First-principles data

Compound  Space group  Case  Theory  Remark  ²⁷Al isotropic hyperfine coupling constant [MHz]  ²⁷Al anisotropic hyperfine constant b (A∥ = a + 2b) [MHz]
theta-Al<sub>2</sub>O<sub>3</sub>  -  defect pair of substitutional fluorine on the oxygen site and substitutional magnesium on the aluminum site, charge -1, spin 1/2, on the O site with 3 Al at a mean 1.83 Å and the Al site with 6 O at a mean 1.93 Å, about C1 symmetry, nucleus: Al with 4 O at 1.74 to 1.84 Å, 2.63 Å from the atom with the most spin  DD-PBE0 on HSE06 geometries  this charge is never the stable one; the isotropic part lacks core polarization  160  14.2
wurtzite AlN  P63mc  B on Al's site next to a vacancy of Al, charge -1, spin 1, about C1 symmetry, nucleus: Al with 4 N at 1.87 to 1.93 Å, 4.72 Å from the atom with the most spin  r2SCAN on HSE06 geometries  the isotropic part lacks core polarization  -13.1  0.37